a-InGaZnO₄ (cooling rate 270 K/ps), O atom (neighbours Zn at 1.92 Å (which has 4 O), Ga at 1.99 Å (5 O), In at 2.05 Å (4 O), Zn at 2.14 Å (5 O); 1.76 Å from the defect) at an O vacancy (charge +2; the missing O was bonded to 2 In and 2 Zn; nearest metals Zn at 1.6 Å, Zn at 1.9 Å, In at 2.5 Å, In at 2.6 Å and Ga at 3.0 Å), 1 eV broadening, energy scale calibrated to ZnO's measured peak | r²SCAN with a full core hole (remark: not checked against measurements; a learned potential made the glass; includes a lasting rearrangement of the glass) | absolute height of the 1st of 3 peaks in the oxygen K-edge absorption spectrum: 0.99 Mb | σ_abs at O K-edge peak 2 of 3: 0.76 Mb | O K-edge NEXAFS cross section at the 3rd of 3 maxima: 0.63 Mb